Compound	Symmetry	Theory	Result
Ca2In17	R-3m	DFT-r2SCAN	mean Bader charge on calcium atoms 1.37 e; mean Bader charge on indium atoms -0.16 e
Ru6Ga5Al	Cmmm	DFT-r2SCAN	imaginary part of the interband dielectric function at 0.5 eV 33; imaginary part of the interband dielectric function at 0.75 eV 10; imaginary part of the interband dielectric function at 1 eV 5.1; imaginary part of the interband dielectric function at 1.25 eV 2.8; imaginary part of the interband dielectric function at 1.5 eV 1.8; imaginary part of the interband dielectric function at 2 eV 3.4